Simulation summary

r2SCAN meta-GGA gives monoclinic NiY4Te3 [P2/c] a shear modulus μ of 30 GPa and an E of 76 GPa.